reaction Sc(acac)3* → Sc(CH3C(O)CHC(CH2)O)(acac)2* + H* on Al/Sc-terminated Al3Sc(111) precovered with 10.3 Sc per nm², 2.03 nm² cell, acac: acetylacetonate
functional: optB88-vdW//rev-vdW-DF2
remark: the same calculation in rev-vdW-DF2 missed its lab check on clean surfaces' barriers; the surface itself rearranges
energy of the transition state relative to the gas-phase reactant: -11.33 eV

TaF5* → TaF4* + F* on the Al-terminated Al3Ta(110) surface with 3.6 CH3CH(CH2)CH3/nm² preadsorbed, supercell area of 1.4 nm²
functional: rev-vdW-DF2
remark: this method missed its lab check on clean surfaces' barriers; the layer rearranges into a higher form than its reference, and a lower one may exist; any barrier to entering the layer is left out
energy of the transition state relative to the gas-phase reactant: -1.07 eV

CH3CH2OH* → CH3CH2O* + H* step on ruthenium(0001) carrying 1.9 preadsorbed 1,3-cyclohexadiene (chd) molecules per nm², 1.59 nm² cell, chd: 1,3-cyclohexadiene
functional: rev-vdW-DF2
remark: this method missed its lab check on clean surfaces' barriers; any barrier to entering the layer is left out
energy of the transition state relative to the gas-phase reactant: -0.13 eV

MoOCl4(a) → MoCl4(a) + O(a) on Si-terminated t-MoSi2(112) predosed to a coverage of 5.6 I atoms/nm², supercell area of 1.24 nm²
functional: rev-vdW-DF2
remark: this method missed its lab check on clean surfaces' barriers; the barrier may be too high, as the path starts above the reactants' lowest state; the surface itself rearranges; the layer rearranges into a higher form than its reference, and a lower one may exist; the search may have missed a lower arrangement of the layer; any barrier to entering the layer is left out
energy of the transition state relative to the gas-phase reactant: 0.24 eV

reaction Ni(iPr-dad)2* → Ni(CH3CH(CH3)NCHCHNC(CH3)CH3)(iPr-dad)* + H* on Ni/Si-terminated NiSi(111) precovered with 3.9 Cl per nm², 1.54 nm² cell, iPr-dad: 1,4-diisopropyl-1,4-diazabutadiene
functional: RPBE//rev-vdW-DF2
remark: the layer rearranges into a higher form than its reference, and a lower one may exist; the search may have missed a lower arrangement of the layer; any barrier to entering the layer is left out
energy of the transition state relative to the gas-phase reactant: 1.65 eV

CH3OH(ads) → CH2OH(ads) + H(ads) on Mo(110) at a Cl precoverage of 5.3 nm⁻², supercell area of 1.12 nm²
functional: optB88-vdW//rev-vdW-DF2
remark: the same calculation in rev-vdW-DF2 missed its lab check on clean surfaces' barriers; the barrier may be too high, as the path starts above the reactants' lowest state; any barrier to entering the layer is left out
energy of the transition state relative to the gas-phase reactant: 0.32 eV

reaction SiH2I2* → SiH2I* + I* on Si-terminated TaSi2(10-12) precovered with 6.5 I per nm², supercell area of 1.53 nm²
functional: RPBE//rev-vdW-DF2
remark: the barrier may be far too high, as the path may not begin at the reactant's lowest pose; the layer rearranges into a higher form than its reference, and a lower one may exist; the search may have missed a lower arrangement of the layer; any barrier to entering the layer is left out
energy of the transition state relative to the gas-phase reactant: 3.64 eV

reaction Ir(C2H4)2(Cp)* → Ir(cyclo[CCHCHCHCH])(C2H4)2* + H* on Ir(111) precovered with 5.6 CO per nm², supercell area of 1.61 nm²
functional: optB88-vdW//rev-vdW-DF2
remark: the same calculation in rev-vdW-DF2 missed its lab check on clean surfaces' barriers; any barrier to entering the layer is left out
energy of the transition state relative to the gas-phase reactant: -0.66 eV